Computed values

compound  theory  partial atomic charge (Hirshfeld) on Rh in product 1 [e]  newly formed C–H bond distance in product 2 [Å]  MBO(C–H) for the new bond in the second product  Hirshfeld (stockholder) charge on the second product's C atom [e]
the gas-phase abstraction Rh(EtCp)(CO)2 + CH3 → Rh(cyclo[C(CHCH3)CHCHCHCH])(CO)2 + CH4  ωB97X-D3(BJ)  0.21  1.10  1.00  -0.17